r²SCAN gives NiMoO3 [R-3] (-2% biaxial strain in the (0001) plane) a mean atomic volume of 9.9 Å³ per atom.
r²SCAN gives Mg2Hf2Pd [I4/mmm] a ρ of 8.375 g/cm³, an average nearest-neighbor distance of 2.946 angstrom, an a of 3.058 angstrom, a c lattice constant of 21.71 angstrom and a mean Hf-site bond distance (CN = 13) of 3.099 angstrom.
r²SCAN gives ordered Rb0.5K0.5NaSe0.5S0.5 [Imm2] a heat of formation of -1.29 eV/atom.
SG4 gives AgRhS2 [P-3m1] a Voigt–Reuss–Hill shear modulus of 13.16 GPa, a modulus of elasticity (Hill average) of 38.05 GPa, an elastic stiffness c11 of 168.1 GPa, an elastic stiffness c12 of 98.03 GPa, an elastic stiffness c13 of 95.72 GPa and an elastic stiffness c33 of 144.0 GPa.
GGA-PBEsol gives BaCaZnBi2 [Cmc21] (+1% biaxial strain in the (001) plane) an E(ε) − E(0) of 1.632 meV per atom and a half-trace of the in-plane stress tensor (compression negative) of 0.826 GPa.
GGA-PBEsol gives TaW2Mo3 [P4/mmm] an electron-phonon resistivity at 300 K of 4.6 micro-ohm cm.
GGA-PBEsol gives Li2SiS3 [Cmc21] (remark: without LO-TO splitting) a highest optical phonon frequency at Γ of 584 cm-1.
PET-OMat-S (machine-learned potential) gives PbS2 [Pa-3] a heat of formation of -0.30 eV/atom.
TM predicts that ordered TiNiGe0.5Si0.5 [R3m] has an electron band mass of 0.86 m_e.
GGA-PBEsol predicts that ZrSn2 [I4/mcm] (on the lattice of NbSn2) has a mean density of states in a window of roughly ±0.2 eV centred on EF of 0.790 states/eV per atom.
rVV10 predicts that Pd2Zn3 [P-3m1] has a heat of formation of -0.35 eV/atom.
PBE0 predicts that In8PAs7 [R3m] has a computed Eg (direct) of 0.933 eV.